First-principles data

GGA-PBEsol gives monoclinic ScHfCu₂ (Pm) (remark: doubtful) a DOS near EF (about ±0.2 eV) of 0.679 states/eV per atom.
PBE+D3(BJ) gives rhombohedral ScGaSe₂Te (R3m) a lowest zone-centre optic mode frequency (negative when imaginary) of -44.87 1/cm.